Ru₃Ir (space group Pmmn), (1 0 0) surface plane, 6.4 Å thin film by r2SCAN meta-GGA → surface energy 2.79 J/m²
Sr₂Pd₂In₃ (space group C2/m), (0 0 1) surface plane, 13.9 Å thin film by r2SCAN+D3(BJ)-ATM → surface energy 1.03 J/m²
Ca₂Al₂Se₅ (space group P-3m1), Zn dopant on an Al site, 1/8 substitution by r2SCAN+D3(BJ) → lattice constant a 3.990 Å, lattice constant c 16.69 Å, mean distance from the doped site to its 4 nearest neighbours 2.487 Å, change in volume per atom -0.287 %
ScNaNbVO₇ (space group P1) by HSE06 hybrid DFT → calculated band gap 4.82 eV
In₄GeS₃ (space group I4/mmm) by HISS → density of states within about 0.2 eV of the Fermi level 0.221 states/eV per atom
LiInSi₂O₆ (space group C2/c), (0 0 1) surface plane, 10.1 Å thin film by DFT (PBEsol) → electron affinity 4.39 eV
Pb₂CdSeTe₂ (space group C2/m), (1 1 0) surface plane, 12.5 Å thin film by TM → electron affinity 3.66 eV
Sc₂Co₃RhSn₂ (space group Fmmm) by HSE06 hybrid DFT → bulk modulus 106 GPa